DFT results

Q: What does r2SCAN+rVV10 give for BaAu2GeSe2S2 [C2]?
A: The quadrupole coupling size (S) is 21.0 MHz and the highest NQR line (S) is 11.8 MHz.